{"formula": "bare α-Al2O3 (0001) substrate", "case": "N atom (bonded to 3 H, and to Al of the surface) of intact adsorbed NH3, at a coverage of 0.73/nm²", "xc": "r2SCAN+rVV10", "N–H bond length [Å]": 1.02, "distance from adsorbate N to the bonded surface Al atom [Å]": 1.97, "height above the topmost non-hydrogen atom of the adsorbate-free surface [Å]": 2.3}
{"formula": "decomposition of surface-bound PF2O to surface-bound PFO and fluorine adatom on Ru(0001)", "xc": "rev-vdW-DF2", "P-F bond length in the transition state (breaking bond) [Å]": 2.55, "modulus of the imaginary harmonic frequency of the transition structure on a rigid slab [cm-1]": 148, "Q_ads^TS (Bader, net) [e]": -0.80, "ZPE difference between transition state and initial state [eV]": -0.04}
{"formula": "hydrogen-covered 4H-SiC(000-1)", "case": "reaction H* → H(g) (desorption of a radical) at a surface C atom, surface supercell of 0.98 nm²", "xc": "r2SCAN+rVV10", "remark": "not checked against measurements", "calculated desorption energy [eV]": 4.40}
{"formula": "the gas-phase oxidative addition RhCl(PF3)2 + SiH4 → RhH(SiH3)Cl(PF3)2", "xc": "ωB97X-D3(BJ)", "partial charge on the product's rhodium atom (Hirshfeld scheme) [e]": 0.08}
{"formula": "fluorinated wurtzite ZnO(10-10), with 11.9 F per nm²", "case": "top Zn atom (originally bonded to 4 F and 1 O) carrying 2 I (the surface has 2 F fewer), 1.34 nm² cell", "xc": "r2SCAN+rVV10", "remark": "a state may be metastable; the surface is metastable, as it has a lower form", "Zn Bader charge [e]": 1.09, "combined Bader charge of the ligands [e]": -0.80, "outward relaxation of the Zn atom [Å]": 1.39, "length of the shortest bond between Zn and a surface atom [Å]": 1.97, "number of surface atoms still bonded to the Zn atom": 2}
{"formula": "Si-N hydrolysis in Si(OSiH3)2(NH2)-NHSiH3 (SiON cluster model, aqueous, H3PO4-assisted)", "case": "explicit solvation by 3 further H2O, 1 mol dm⁻³ etchant, by an associative mechanism", "xc": "r2SCAN-D4/SMD//B3LYP-D4", "remark": "this method missed its lab check; probably overstates the barrier, as another protonated group would leave first; ωB97M-V's Si-N barriers are far below those from measured etch rates", "overall free-energy barrier ΔG‡ (25 °C, largest climb from the reactants or any earlier minimum) [kJ mol⁻¹]": 35.9, "lg(k/s⁻¹) per bond from Eyring theory at 25 °C and c(etchant) = 1 mol/L": 6.5}
{"formula": "junction of two bcc Mo(110) electrodes separated by B at 7.1 atoms per nm²", "case": "bottom-up layer sequence, 0° between close-packed rows", "xc": "RPBE", "remark": "the same calculation in r2SCAN missed its lab check; an idealized interface", "minimum work of separation [J m⁻²]": 4.82}
{"formula": "C", "sg": "Fd-3m", "case": "B_C–H_i, lowest formation energy configuration for each q", "xc": "HSE06", "remark": "the pair may not be bound", "lowest principal value of the defect elastic dipole, q = -1, Fermi energy at the valence-band maximum (expansion positive) [eV]": 9.1, "intermediate principal component of the defect elastic dipole in charge state -1, Fermi energy at the valence-band maximum, positive for a defect that expands the host [eV]": 9.2, "maximum principal elastic dipole, charge -1, E_F − E_VBM = 0 (positive for expansion) [eV]": 40.0}
{"formula": "(001)-oriented ferroelectric BaTiO3 film (P4mm) sandwiched between short-circuited cobalt-terminated CoAl(001) electrodes", "case": "16 cation planes thick, ending in TiO2 below and BaO above, CsCl-type CoAl strained to fit the film, abrupt single-domain model, at the top electrode", "xc": "PBEsol with a finer k-mesh on r2SCAN+rVV10 geometries", "remark": "the same calculation in r2SCAN+rVV10 missed its lab check; carriers spilled into the film in r2SCAN+rVV10, so barriers and fields reflect a pinned band edge, not the interface; sensitive to spin; includes any change in the interface's bonding", "Φ_n(P away from electrode) − Φ_n(P toward electrode) [eV]": 0.53}
{"formula": "the gas-phase dissociative electron attachment e⁻ + Mo(NtBu)(NH2)2 → Mo(NtBu)(NH2)⁻ + NH2", "xc": "PBE0-D3(BJ)//ωB97X-D3(BJ)", "remark": "not checked against measurements; a ground state's spin is unsure", "E_th (thermochemical, 0 K) [eV]": 2.62}
{"formula": "Ni adatom on Si-terminated fluorite NiSi2(311)", "case": "bulk-terminated, minimum-surface-energy termination", "xc": "PBEsol", "remark": "the same calculation in r2SCAN missed its lab check on pure metals' adatoms; its lowest form is Ni on Si's site plus Si adatom; which defect holds an off-stoichiometry is unsure; a lower path may exist; a lower form of the defect may exist; this ideal face wouldn't be stable in equilibrium", "total activation energy of diffusion (E_form + E_mig) in the [0-11] direction, stoichiometric crystal at 300 °C [eV]": 1.44, "activation energy Q for diffusion transverse to [0-11], formation plus migration, at exact stoichiometry and 300 °C [eV]": 2.36}
{"formula": "oxygen vacancy near the a-HfO2/a-InGaZn4O7 interface", "case": "d = 3.1 Å from interface 2 into a-HfO2, first shell 3 Hf / 1 Zn", "xc": "HISS", "remark": "one site in one model; one charge is only metastable; a nearby site is lower; a lower state of another sort isn't counted; not converged with the cell's size; a lower structure may be missing; the same calculation in HSE06 missed its lab check", "+2/+1 trap level above the valence band edge of amorphous InGaZn4O7 [eV]": 4.54, "+2/0 trap level above the valence band edge of amorphous InGaZn4O7 [eV]": 4.39}